r2SCAN predicts that Ti4NbNi [P4/mmm] has a site-averaged Ni spin moment (incl. induced contributions) of 0.33 Bohr magnetons.